DFT results

formula & symmetry & system & method & result \\
\hline
InGaY2N4 & P-42m & - & PBE & a-axis lattice constant 5.087 angstrom; c lattice constant 4.962 angstrom; crystallographic density D_x 5.411 g cm⁻³; mean nearest-neighbour distance 2.112 angstrom; minimum first-shell distance around Y 2.246 angstrom; distance from Y to its farthest first-shell neighbor 2.246 angstrom \\
CoAgCu₃ & #44 & -0.5% axial strain in the [010] direction & PBE & a-axis lattice constant 2.648 angstrom; b 3.644 angstrom; c lattice constant 13.48 angstrom; crystallographic density D_x 9.126 g cm⁻³; mean nearest-neighbour distance 2.543 angstrom; minimum first-shell distance around Ag 2.648 angstrom \\
ordered Ga₀.₈Al₀.₂As & #44 & - & PBEsol & a-axis lattice constant 4.028 angstrom; b 20.11 angstrom; c lattice constant 5.682 angstrom; crystallographic density D_x 4.909 g cm⁻³; mean nearest-neighbour distance 2.461 angstrom; minimum first-shell distance around Ga 2.463 angstrom \\
Ge2SSe & P21/m & -2.4% uniaxial strain along [100] & rev-vdW-DF2 & a-axis lattice constant 4.251 angstrom; b 3.827 angstrom; c lattice constant 10.79 angstrom; crystallographic density D_x 4.847 g cm⁻³; mean nearest-neighbour distance 2.496 angstrom; minimum first-shell distance around S 2.445 angstrom \\